According to DFT (PBEsol), the band of the antisymmetric N-H stretch of hydrogen-bonded NH2 bonded to Ru and Si (one mode per cell) at the reacting site after the step Ru(dmbd)(CO)3 → Ru(dmbd)(CO)2* + CO (dmbd = 2,3-dimethylbutadiene) on β-Si3N4(0001) with 6.0 NH2 and 6.0 NH per nm² (1.5 nm² cell) (remark: the product may have lower forms) has a mean bond distance of the stretching bonds of 1.030 Å. At the DFT (r2SCAN) level, a Ti–C defect pair (Ti_Zr–C_O) in monoclinic ZrO2 (defect charge +4, O site with CN = 3, C1 point symmetry) (remark: the structure may be metastable in r2SCAN) shows an average distance between the defect C atom and 2 neighboring O atoms of 1.281 Å and a total spin magnetic moment of 0 Bohr magnetons. According to DD-r²SCAN + one-dimensional multiphonon theory with HSE06 coupling, a vacancy–Zn defect pair (V_Ga–Zn_Ga) in InGaZnO4 (space group P2/m) (cation-ordered cell, M = 0 μB at charge -2, M = 1 μB at charge -3, metastable structure in charge state -2) (remark: one charge is never the lowest (negative U); may be a broken-symmetry spin state; the pair isn't bound at some charges; the carrier changes its orbital on the way; from an extrapolated curve; such values missed their lab check badly, and real capture can be far faster) has a hole capture cross section by direct multiphonon emission at 300 K for the defect in charge state -3 of 2.8e-15 cm². According to HSE06 ΔSCF on r²SCAN+rVV10 geometries, a surface Si atom (bonded to 3 C, and to N of the adsorbate; 0.1 Å below the adsorbate-free surface's top heavy atom) beside reacted SiMe3(NMe2) (split into C4H12NSi (on C and Si) and CH3 (on Si)) on unterminated 4H-SiC(11-20) surface (θ = 0.93 nm⁻²) (remark: its lab check passed, but had no case like this; other products may be lower) has an EB(Si 2p3/2) (adsorbate-free surface E_vac = 0, calibrated to one experimental line) of 105.70 eV and a Si 2p3/2 binding energy shift relative to the substrate peak of 0.13 eV.